Calculated properties

Compound, Space group, Case, observed, Method, Remark, Calculated band gap [eV]
PbBr3, "C2/m, No. 12", under +3.38% shear between [100] and [010], -, HSE06, -, 2.82
ordered In0.4Al0.6As0.8Sb0.2, "Cm, No. 8", -, -, WC, -, 0.62
La2NbAsO8, "I-4m2, No. 119", (100)-plane biaxial strain: +1%, -, BEEF-vdW, -, 4.09
double perovskite Ba2YSbO6, Fm-3m, -, -, HISS+SOC, -, 7.09
VZn7, Fm-3m, -, -, HSE06, -, 0.00
BeHg3Te4, "I-42m, No. 121", -, -, HSE06, -, 0.81
CuAl, "Pm, No. 6", -, "CuAl (body-centered orthorhombic): band gap = 0 eV (metallic, no gap)", HSE06, -, 0.00
NaZnCl3, Cmc21, -, -, r²SCAN+D3(BJ), -, 4.81
Sb2Se2Te, "R-3m, No. 166", uniaxial [11-20] strain of -1%, -, HSE12s+SOC, -, 0.46
BaSr2CaSe4, P2/m, -, -, r²SCAN+SOC, -, 2.37
Ca2BiInS5, "Cmc2_1, No. 36", -, -, CAM-B3LYP, -, 5.42
Gd3ScO, "Pm-3m, No. 221", P = 4.5 GPa, -, PBEsol, not the ground state, 0.00
beta-cristobalite silica, "I-42d, No. 122", under +1.5% shear between [110] and [001], "unstrained SiO2 (quartz, P3121): band gap = 9.0 eV (approximate)", PBEsol, -, 5.82
ordered Ga0.2Al0.8P0.8As0.2, "R3m, No. 160", lattice fixed to that of GaAl4P4Sb, -, HSE06, -, 2.15
CoAl7, "Fm-3m, No. 225", lattice fixed to that of CoPd7, -, PBEsol+SOC, -, 0.00
CaMgZn, "I4mm, No. 107", lattice fixed to that of CaMgCu, -, LDA, -, 0.00